Calculated properties

When a Si-on-Y antisite (SiY) in YSi [Cmcm] (lowest-energy configuration found) is calculated with PBEsol + dilute-defect thermodynamics (remark: not checked against measurements), the effective formation energy at 300 °C in the stoichiometric crystal is 2.51 eV, the apparent defect formation energy at 300 °C, 0.2 at.% excess Si is -0.01 eV and the apparent defect formation energy at 300 °C, 0.2 at.% excess Y is 7.10 eV.

When one impact of a neutral 25 eV Cl atom on p(2×2) asymmetric-dimer model of clean Si(100) (perpendicular incidence, nominal impact point 0.1 Å from the topmost Si, incidence axis 0.10 Å from Si in the top layer and 1.82 Å from Si 1.4 Å below that layer, T_s = 0 K, depth zero at the host's topmost atom and increasing into the bulk) is calculated with r²SCAN molecular dynamics (remark: one trajectory, not a mean), the projectile depth at 0.8 fs is -3.76 angstrom, the projectile depth at 6.1 fs is -3.13 angstrom, the projectile depth at 11.3 fs is -2.50 angstrom, the projectile depth at 16.4 fs is -1.87 angstrom, the projectile depth at 22.2 fs is -1.26 angstrom and the projectile depth at 23.3 fs is -1.19 angstrom.

We ran r2SCAN on H interstitial in amorphous In-Zn-O (In:Zn = 1:2) (Fermi level at the conduction band edge, relative to ½H2) (remark: a learned potential made the glass; not checked against measurements; some of its traps are shallow in r2SCAN, and may ionise in a larger cell) and found that its SD of E_form over sites (charge state -1) is 0.41 eV and its standard deviation of the formation energy over sites in charge state -1 (only hydride configurations counted for charge -1) is 0.36 eV.

We ran LAK on r²SCAN geometries on an O atom (neighbours Zn at 1.89 Å (which has 3 O), Zn at 1.99 Å (4 O), Zn at 2.09 Å (4 O), In at 2.17 Å (5 O); 2.84 Å from the defect) at an O vacancy holding one H (charge +1; as H on metal; the missing O was bonded to 1 In, 1 Ga and 1 Zn; nearest metals Ga at 1.8 Å, In at 2.1 Å, Zn at 2.4 Å, In at 3.2 Å and Zn at 3.3 Å) in amorphous In-Ga-Zn oxide (In:Ga:Zn = 4:2:3) (remark: such values missed their lab check; a learned potential made the glass) and found that its ¹⁷O NMR quadrupolar coupling parameter C_Q is -1.62 MHz and its electric field gradient asymmetry parameter is 0.71.